Calculated properties

[Co(C$_{2}$H$_{3}$O$_{2}$)(H$_{2}$O)$_{5}$]²⁺(aq) ⇌ [Co(C$_{2}$H$_{3}$O$_{2}$)(OH)(H$_{2}$O)$_{4}$]⁺(aq) + H⁺(aq), ligand, in any protonation state: acetate
functional: ωB97M-V/C-PCM//B3LYP-D4 with no outer waters and a literature proton hydration energy
remark: the same calculation in ωB97M-V/SMD missed its lab check
pKa at 25 °C: -8.0

the aqueous equilibrium [RhCl(H2O)5]²⁺ ⇌ [RhCl(OH)(H2O)4]⁺ + H⁺
functional: PBE0-D3(BJ)/SMD//B3LYP-D4 with 12 explicit outer waters
remark: the same calculation in ωB97M-V/SMD missed its lab check; the method's mean absolute error on like measurements is 2.2 log units
pKa at 25 °C: -0.3

aqueous equilibrium [Ce(C2HO4)(H2O)8]³⁺ ⇌ [Ce(C2O4)(H2O)6]²⁺ + 2 H2O + H⁺, ligand, in any protonation state: oxalate
functional: ωB97M-V/C-PCM//B3LYP-D4 with no outer waters and a literature proton hydration energy
remark: the same calculation in ωB97M-V/SMD missed its lab check
pKa at 25 °C: -14.7

[VO(NH$_{3}$)(H$_{2}$O)$_{4}$]²⁺(aq) ⇌ [VO(NH$_{3}$)(OH)(H$_{2}$O)$_{3}$]⁺(aq) + H⁺(aq)
functional: PBE0-D3(BJ)/SMD//B3LYP-D4 with 12 explicit outer waters
remark: the same calculation in ωB97M-V/SMD missed its lab check; the method's mean absolute error on like measurements is 2.2 log units
pKa at 25 °C: 3.8

the aqueous equilibrium [TeO(HO2)2(OH)3]⁻ ⇌ [TeO2(HO2)2(OH)2]²⁻ + H⁺, ligand, in any protonation state: peroxide
functional: ωB97M-V/C-PCM//B3LYP-D4 with no outer waters and a literature proton hydration energy
remark: the same calculation in ωB97M-V/SMD missed its lab check
pKa at 25 °C: 11.7

solution-phase equilibrium [Ta(C$_{2}$H$_{3}$O$_{2}$)(OH)$_{5}$]⁻ ⇄ [TaO(C$_{2}$H$_{3}$O$_{2}$)(OH)$_{4}$]²⁻ + H⁺ (solvent: water), ligand, in any protonation state: acetate
functional: r2SCAN-D4/SMD//B3LYP-D4 with no outer waters and a literature proton hydration energy
remark: the same calculation in ωB97M-V/SMD missed its lab check; the method's mean absolute error on like measurements is 4.0 log units
pKa at 25 °C: 10.7

loss of H⁺ and H2O from [CeF3(H2O)5]⁺ to give [CeF3(OH)(H2O)3] in water
functional: r2SCAN-D4/SMD//B3LYP-D4 with no outer waters and a literature proton hydration energy
remark: the same calculation in ωB97M-V/SMD missed its lab check; the method's mean absolute error on like measurements is 4.0 log units
pKa at 25 °C: 3.3

aqueous acid–base equilibrium [TeF(OH)$_{3}$(H$_{2}$O)] ⇌ [TeOF(OH)$_{2}$]⁻ + H⁺ + H$_{2}$O
functional: ωB97M-V/SMD//B3LYP-D4 with no outer waters and a literature proton hydration energy
remark: this method missed its lab check; the method's mean absolute error on like measurements is 4.1 log units
pKa at 25 °C: 4.9
standard Gibbs energy of reaction at 25 °C: 28.2 kJ/mol

dissociation step [Fe(C$_{5}$H$_{7}$O$_{2}$)(H$_{2}$O)$_{4}$]⁺ = [Fe(C$_{5}$H$_{7}$O$_{2}$)(OH)(H$_{2}$O)$_{3}$] + H⁺ (aqueous), ligand, in any protonation state: acetylacetonate
functional: ωB97M-V/SMD//B3LYP-D4 with 12 explicit outer waters
remark: this method missed its lab check; the method's mean absolute error on like measurements is 1.6 log units
pKa at 25 °C: 9.3
standard Gibbs energy of reaction at 25 °C: 53.3 kJ/mol

reaction [Co(C$_{3}$H$_{4}$N$_{2}$)$_{2}$(H$_{2}$O)$_{4}$]²⁺ ⇌ [Co(C$_{3}$H$_{4}$N$_{2}$)$_{2}$(OH)(H$_{2}$O)$_{2}$]⁺ + H$_{2}$O + H⁺ in aqueous solution, ligand, in any protonation state: imidazole
functional: LC-ωPBE-D3(BJ)/SMD//B3LYP-D4 with no outer waters and a literature proton hydration energy
remark: the same calculation in ωB97M-V/SMD missed its lab check; the method's mean absolute error on like measurements is 4.1 log units
pKa at 25 °C: 10.8

equilibrium [Ca(C$_{3}$H$_{3}$O$_{4}$)(H$_{2}$O)$_{6}$]⁺ + H$_{2}$O ⇌ [Ca(C$_{3}$H$_{2}$O$_{4}$)(H$_{2}$O)$_{7}$] + H⁺ in aqueous solution, ligand, in any protonation state: malonate
functional: LC-ωPBE-D3(BJ)/SMD//B3LYP-D4 with no outer waters and a literature proton hydration energy
remark: the same calculation in ωB97M-V/SMD missed its lab check; the method's mean absolute error on like measurements is 4.1 log units
pKa at 25 °C: 10.0

reaction [Hf(C$_{4}$H$_{4}$O$_{6}$)(H$_{2}$O)$_{6}$]²⁺ ⇌ [Hf(C$_{4}$H$_{3}$O$_{6}$)(H$_{2}$O)$_{5}$]⁺ + H$_{2}$O + H⁺ in aqueous solution, ligand, in any protonation state: L-tartrate
functional: r2SCAN-D4/SMD//B3LYP-D4 with no outer waters and a literature proton hydration energy
remark: the same calculation in ωB97M-V/SMD missed its lab check; the method's mean absolute error on like measurements is 4.0 log units
pKa at 25 °C: -3.9

dissociation of [Zn(CH$_{2}$N$_{5}$)(H$_{2}$O)$_{5}$]⁺ into [Zn(CH$_{2}$N$_{5}$)(OH)(H$_{2}$O)$_{3}$], H$_{2}$O and H⁺ in water, ligand, in any protonation state: 5-aminotetrazolate
functional: ωB97M-V/C-PCM//B3LYP-D4 with no outer waters and a literature proton hydration energy
remark: the same calculation in ωB97M-V/SMD missed its lab check
pKa at 25 °C: 6.9

dissociation of [Y(C$_{6}$H$_{4}$O$_{2}$)(H$_{2}$O)$_{7}$]⁺ into [Y(C$_{6}$H$_{4}$O$_{2}$)(OH)(H$_{2}$O)$_{5}$], H$_{2}$O and H⁺ in water, ligand, in any protonation state: catecholate
functional: ωB97M-V/SMD//B3LYP-D4 with no outer waters and a literature proton hydration energy
remark: this method missed its lab check; the method's mean absolute error on like measurements is 4.1 log units
pKa at 25 °C: 7.3
standard Gibbs energy of reaction at 25 °C: 41.9 kJ/mol

solution-phase equilibrium [Au(C$_{2}$O$_{4}$)(H$_{2}$O)]⁻ ⇄ [Au(C$_{2}$O$_{4}$)(OH)]²⁻ + H⁺ (solvent: water), ligand, in any protonation state: oxalate
functional: ωB97M-V/SMD//B3LYP-D4 with no outer waters and a literature proton hydration energy
remark: this method missed its lab check; the method's mean absolute error on like measurements is 4.1 log units
pKa at 25 °C: 4.7
standard Gibbs energy of reaction at 25 °C: 26.6 kJ/mol

reaction of [Y(C$_{2}$H$_{7}$O$_{7}$P$_{2}$)(H$_{2}$O)$_{6}$]²⁺ with H$_{2}$O in water to give [Y(C$_{2}$H$_{6}$O$_{7}$P$_{2}$)(H$_{2}$O)$_{7}$]⁺ and H⁺, ligand, in any protonation state: 1-hydroxyethane-1,1-diphosphonate
functional: ωB97M-V/SMD//B3LYP-D4 with no outer waters and a literature proton hydration energy
remark: this method missed its lab check; the method's mean absolute error on like measurements is 4.1 log units
pKa at 25 °C: -3.2
standard Gibbs energy of reaction at 25 °C: -18.4 kJ/mol

dissociation of [Fe(C$_{4}$H$_{5}$O$_{6}$)(H$_{2}$O)$_{4}$]⁺ into [Fe(C$_{4}$H$_{4}$O$_{6}$)(H$_{2}$O)$_{3}$], H$_{2}$O and H⁺ in water, ligand, in any protonation state: L-tartrate
functional: ωB97M-V/SMD//B3LYP-D4 with no outer waters and a literature proton hydration energy
remark: this method missed its lab check; the method's mean absolute error on like measurements is 4.1 log units
pKa at 25 °C: -0.9
standard Gibbs energy of reaction at 25 °C: -4.9 kJ/mol

reaction [Ce(C$_{4}$H$_{4}$O$_{6}$)(H$_{2}$O)$_{6}$]²⁺ ⇌ [Ce(C$_{4}$H$_{4}$O$_{6}$)(OH)(H$_{2}$O)$_{4}$]⁺ + H$_{2}$O + H⁺ in aqueous solution, ligand, in any protonation state: L-tartrate
functional: ωB97M-V/SMD//B3LYP-D4 with no outer waters and a literature proton hydration energy
remark: this method missed its lab check; the method's mean absolute error on like measurements is 4.1 log units
pKa at 25 °C: -3.7
standard Gibbs energy of reaction at 25 °C: -21.3 kJ/mol

acid dissociation [Ru(SO$_{4}$)(H$_{2}$O)$_{5}$] ⇌ [Ru(SO$_{4}$)(OH)(H$_{2}$O)$_{4}$]⁻ + H⁺ in water, ligand, in any protonation state: sulfate
functional: PBE0-D3(BJ)/SMD//B3LYP-D4 with 12 explicit outer waters
remark: the same calculation in ωB97M-V/SMD missed its lab check; the method's mean absolute error on like measurements is 2.2 log units
pKa at 25 °C: 7.6

aqueous acid–base equilibrium [Hf(C$_{2}$O$_{4}$)$_{2}$(H$_{2}$O)$_{4}$] ⇌ [Hf(C$_{2}$O$_{4}$)$_{2}$(OH)(H$_{2}$O)$_{2}$]⁻ + H⁺ + H$_{2}$O, ligand, in any protonation state: oxalate
functional: LC-ωPBE-D3(BJ)/SMD//B3LYP-D4 with no outer waters and a literature proton hydration energy
remark: the same calculation in ωB97M-V/SMD missed its lab check; the method's mean absolute error on like measurements is 4.1 log units
pKa at 25 °C: -1.5

aqueous-phase reaction Sb(H$_{3}$SiO$_{4}$)(OH)$_{2}$ + H$_{2}$O → Sb(H$_{2}$SiO$_{4}$)(OH)$_{2}$(H$_{2}$O)⁻ + H⁺, ligand, in any protonation state: silicate
functional: r2SCAN-D4/SMD//B3LYP-D4 with no outer waters and a literature proton hydration energy
remark: the same calculation in ωB97M-V/SMD missed its lab check; the method's mean absolute error on like measurements is 4.0 log units
pKa at 25 °C: 12.9

aqueous equilibrium [As(HPO$_{4}$)(OH)$_{4}$]⁻ ⇌ [AsO$_{2}$(HPO$_{4}$)(OH)]²⁻ + H$_{2}$O + H⁺, ligand, in any protonation state: phosphate
functional: DLPNO-CCSD(T)/CBS//B3LYP-D4 plus ωB97M-V/SMD solvation with no outer waters and a literature proton hydration energy
remark: the same calculation in ωB97M-V/SMD missed its lab check; the method's mean absolute error on like measurements is 4.4 log units
pKa at 25 °C: 0.7

dissociation of [La(SO$_{4}$)(H$_{2}$O)$_{8}$]⁺ into [La(SO$_{4}$)(OH)(H$_{2}$O)$_{6}$], H$_{2}$O and H⁺ in water, ligand, in any protonation state: sulfate
functional: r2SCAN-D4/SMD//B3LYP-D4 with no outer waters and a literature proton hydration energy
remark: the same calculation in ωB97M-V/SMD missed its lab check; the method's mean absolute error on like measurements is 4.0 log units
pKa at 25 °C: 12.0

the aqueous equilibrium [Sr(C5H7O2)(H2O)6]⁺ ⇌ [Sr(C5H7O2)(OH)(H2O)5] + H⁺, ligand, in any protonation state: acetylacetonate
functional: ωB97M-V/C-PCM//B3LYP-D4 with no outer waters and a literature proton hydration energy
remark: the same calculation in ωB97M-V/SMD missed its lab check
pKa at 25 °C: 17.7

aqueous acid–base equilibrium [Mn(C$_{6}$H$_{4}$O$_{2}$)(H$_{2}$O)$_{4}$] ⇌ [Mn(C$_{6}$H$_{4}$O$_{2}$)(OH)(H$_{2}$O)$_{2}$]⁻ + H⁺ + H$_{2}$O, ligand, in any protonation state: catecholate
functional: r2SCAN-D4/SMD//B3LYP-D4 with no outer waters and a literature proton hydration energy
remark: the same calculation in ωB97M-V/SMD missed its lab check; the method's mean absolute error on like measurements is 4.0 log units
pKa at 25 °C: 12.6

reaction [In(C$_{2}$HO$_{4}$)(H$_{2}$O)$_{5}$]²⁺ ⇌ [In(C$_{2}$O$_{4}$)(H$_{2}$O)$_{4}$]⁺ + H$_{2}$O + H⁺ in aqueous solution, ligand, in any protonation state: oxalate
functional: r2SCAN-D4/SMD//B3LYP-D4 with 12 explicit outer waters
remark: the same calculation in ωB97M-V/SMD missed its lab check; the method's mean absolute error on like measurements is 2.6 log units
pKa at 25 °C: -5.7

acid dissociation [Ti(C$_{6}$H$_{4}$O$_{2}$)$_{2}$(H$_{2}$O)$_{2}$] ⇌ [Ti(C$_{6}$H$_{4}$O$_{2}$)$_{2}$(OH)(H$_{2}$O)]⁻ + H⁺ in water, ligand, in any protonation state: catecholate
functional: PBE0-D3(BJ)/SMD//B3LYP-D4 with 12 explicit outer waters
remark: the same calculation in ωB97M-V/SMD missed its lab check; the method's mean absolute error on like measurements is 2.2 log units
pKa at 25 °C: 1.2

the aqueous equilibrium [Sr(C6H5O7)(H2O)5]⁻ ⇌ [Sr(C6H5O7)(OH)(H2O)4]²⁻ + H⁺, ligand, in any protonation state: citrate
functional: LC-ωPBE-D3(BJ)/SMD//B3LYP-D4 with no outer waters and a literature proton hydration energy
remark: the same calculation in ωB97M-V/SMD missed its lab check; the method's mean absolute error on like measurements is 4.1 log units
pKa at 25 °C: 20.7

the aqueous equilibrium [La(C6H4O2)(H2O)6]⁺ ⇌ [La(C6H4O2)(OH)(H2O)4] + H2O + H⁺, ligand, in any protonation state: catecholate
functional: r2SCAN-D4/SMD//B3LYP-D4 with 12 explicit outer waters
remark: the same calculation in ωB97M-V/SMD missed its lab check; the method's mean absolute error on like measurements is 2.6 log units
pKa at 25 °C: 9.5

dissociation of [VO$_{2}$(C$_{4}$H$_{6}$O$_{6}$)(H$_{2}$O)$_{3}$]⁺ into [VO(C$_{4}$H$_{4}$O$_{6}$)(OH)(H$_{2}$O)$_{2}$], H$_{2}$O and H⁺ in water, ligand, in any protonation state: L-tartrate
functional: r2SCAN-D4/SMD//B3LYP-D4 with 12 explicit outer waters
remark: the same calculation in ωB97M-V/SMD missed its lab check; the method's mean absolute error on like measurements is 2.6 log units
pKa at 25 °C: -6.5

dissociation step [Mn(H$_{3}$SiO$_{4}$)(H$_{2}$O)$_{5}$]⁺ = [Mn(H$_{3}$SiO$_{4}$)(OH)(H$_{2}$O)$_{4}$] + H⁺ (aqueous), ligand, in any protonation state: silicate
functional: ωB97M-V/C-PCM//B3LYP-D4 with no outer waters and a literature proton hydration energy
remark: the same calculation in ωB97M-V/SMD missed its lab check
pKa at 25 °C: 10.5

reaction of [Ce(SO$_{4}$)(H$_{2}$O)$_{7}$]²⁺ with H$_{2}$O in water to give [Ce(SO$_{4}$)(OH)(H$_{2}$O)$_{7}$]⁺ and H⁺, ligand, in any protonation state: sulfate
functional: ωB97M-V/C-PCM//B3LYP-D4 with no outer waters and a literature proton hydration energy
remark: the same calculation in ωB97M-V/SMD missed its lab check
pKa at 25 °C: -11.4